First-principles data

Formula & Space group & System & expt. & Functional & Remark & Electron affinity [eV] \\
\hline
KLaTi$_{2}$O$_{6}$ & I$\bar{4}$2m & (100) surface, thickness t = 8.2 Å & - & r²SCAN+rVV10 & - & 3.72 \\
WMoSe$_{3}$Te & Pmn2$_{1}$ & nanosheet, 2 monolayers & - & PBE+D3(BJ) & doubtful & 4.32 \\
Ga$_{2}$Al$_{3}$P$_{3}$As$_{2}$ & Imm2 & (100) surface, thickness t = 5.9 Å & - & PBE0@PBE & - & 4.53 \\
monoclinic GaAlO$_{3}$ & - & (001) surface, thickness t = 16.5 Å & - & LDA & - & 5.47 \\
In$_{6}$SbAs$_{2}$P$_{3}$ & P31m & (10$\bar{1}$0) surface, thickness t = 13.0 Å & - & r²SCAN+D3(BJ) & - & 3.94 \\
Cd$_{2}$ZnS$_{2}$Se & Imm2 & (010) surface, thickness t = 4.1 Å & - & HSE06@PBE & - & 3.46 \\
Ge3N4 & - & (0001) film, about 8 Å thick & - & PBE0@PBE & - & 4.57 \\
rhombohedral Sb$_{2}$Se$_{3}$ & R$\bar{3}$m & nanosheet, 2 monolayers & Sb2Se3 (Pnma): electron affinity = 4.15 eV & PBE+D3(BJ) & - & 4.88 \\
KYS$_{2}$ & R$\bar{3}$m & (11$\bar{2}$0) surface, thickness t = 6.1 Å & - & r²SCAN+D3(BJ) & - & 2.29 \\
YSc3InN5 & I4mm & (110) surface, 9.2 Å film & - & PBEsol & - & 2.88 \\
MgZnO$_{2}$ & R3m & (11$\bar{2}$0) surface, thickness t = 6.4 Å & - & r²SCAN & - & 3.20 \\
3R-MoSe$_{2}$ & - & nanosheet, 1L & - & LDA & - & 4.00 \\
antifluorite Li$_{2}$O & - & (111) surface, thickness t = 7.9 Å & - & PBE+D3(BJ) & - & 0.98 \\
orthorhombic MgGeN$_{2}$ & - & (100) surface, thickness t = 5.5 Å & - & PBE & - & 3.36 \\
Li2NbBiO6 & R-3 & (11-20) surface, 5.3 Å film & - & PBE & - & 5.68 \\
rock-salt MgS & Fm-3m & (110) surface, 9.2 Å film & - & PBE+D3(BJ) & - & 3.85 \\